DFT results

ZnY2Pd3 in P4/mmm, No. 123, biaxial ε_∥ = -1%, (001) plane | r2SCAN | density: 8.279 g/cm³
AgPd2Zn in P4/mmm, No. 123, P4/mmm starting geometry | r2SCAN | density: 10.70 g/cm³ | mean distance to the nearest neighbour: 2.649 Å | lattice constant a: 2.949 Å | lattice constant c: 6.891 Å | shortest distance from Pd to another atom: 2.589 Å
MnCo2Pb in Fm-3m, No. 225, +1.5% strain applied along the [001] axis | PBEsol | density: 11.63 g/cm³ | mean distance to the nearest neighbour: 2.602 Å | shortest distance from Co to its first shell of neighbours: 2.602 Å | longest distance from Co to its first shell of neighbours: 2.602 Å | mean transverse strain: -0.590 %
Sr2CrTaO6 in P4/mbm, No. 127, alternating spin-up and spin-down (100) planes | r2SCAN | density: 6.809 g/cm³ | mean distance to the nearest neighbour: 2.095 Å
MoNi2Ga in P4/mmm, No. 123 | r2SCAN | density: 9.485 g/cm³ | mean distance to the nearest neighbour: 2.522 Å | lattice constant a: 2.677 Å | lattice constant c: 6.914 Å | mean distance from the Ga site to its 12 nearest neighbours: 2.545 Å
Ag4InSn2Sb in Pmm2, No. 25 | r2SCAN | density: 8.528 g/cm³ | mean distance to the nearest neighbour: 2.884 Å | lattice constant a: 3.625 Å | lattice constant b: 4.538 Å | lattice constant c: 10.72 Å | mean distance from the Ag site to its 9 nearest neighbours: 2.970 Å
lead polonide in F-43m, No. 216 | r2SCAN | density: 6.764 g/cm³ | mean distance to the nearest neighbour: 3.213 Å | lattice constant a: 7.421 Å | mean distance from the Pb site to its 4 nearest neighbours: 3.213 Å [observed: PbPo (halite, Fm-3m): density 9.6 g/cm³]
BaAu2SnTe3Se in P1 | PBEsol | density: 7.286 g/cm³ | mean distance to the nearest neighbour: 2.684 Å | lattice constant a: 6.871 Å | lattice constant b: 6.940 Å | lattice constant c: 6.968 Å | mean distance from the Te site to its 2 nearest neighbours: 2.701 Å
CsTcBr6 in R-3m, No. 166 | r2SCAN | density: 4.181 g/cm³ | mean distance to the nearest neighbour: 2.662 Å | lattice constant a: 7.102 Å | lattice constant c: 19.38 Å | mean distance from the Br site to its first shell of neighbours: 2.473 Å
ordered Ga2.5Al0.5NP2 in P3m1, No. 156 | r2SCAN | density: 4.239 g/cm³ | mean distance to the nearest neighbour: 2.165 Å | lattice constant a: 3.650 Å | lattice constant c: 17.91 Å | mean distance from the P site to its 4 nearest neighbours: 2.302 Å
Re3S3SeTe2 in Cm, No. 8 | r²SCAN+D3(BJ) | density: 8.700 g/cm³ | mean distance to the nearest neighbour: 2.452 Å | lattice constant a: 5.576 Å | lattice constant b: 10.36 Å | lattice constant c: 6.774 Å | β of the conventional cell: 105.2 °
GeSi4C in P3m1, No. 156 | r²SCAN+rVV10 | density: 3.187 g/cm³ | mean distance to the nearest neighbour: 2.133 Å | lattice constant a: 3.351 Å | lattice constant c: 21.11 Å | mean distance from the Ge site to its first shell of neighbours: 2.263 Å
Au4ZrS4 in I-42m, No. 121 | r2SCAN | density: 8.213 g/cm³ | mean distance to the nearest neighbour: 2.508 Å | lattice constant a: 5.956 Å | lattice constant c: 11.48 Å | mean distance from the Au site to its 4 nearest neighbours: 2.549 Å
LiZrPdIn in P4/nmm | r2SCAN | density: 7.151 g/cm³ | mean distance to the nearest neighbour: 2.764 Å | lattice constant a: 4.861 Å | lattice constant c: 6.278 Å | mean distance from the Pd site to its 14 nearest neighbours: 3.099 Å
YSc3Sb3Te in Immm, No. 71, Immm ordering, 50% unlike pairs | r2SCAN | density: 5.557 g/cm³ | mean distance to the nearest neighbour: 2.965 Å | lattice constant a: 8.463 Å | lattice constant b: 8.471 Å | lattice constant c: 11.95 Å
fluorite-type silicon(IV) oxide | HSE06 | density: 4.351 g/cm³ | mean distance to the nearest neighbour: 1.953 Å | lattice constant a: 4.510 Å | shortest distance from Si to another atom: 1.953 Å [observed: SiO2 (amorphous, fused quartz glass): density 2.2 g/cm³ (293 K)]